Computed values

monoclinic Hf$_7$NbIn$_4$ in Cm, #8 was studied in MACE-MPA-0 (machine-learned potential) (remark: doubtful: the cell and its end members may not have kept one structure), where its energy of mixing from Nb2In and Hf2In in the Cmcm structure equals -3.359 meV/atom.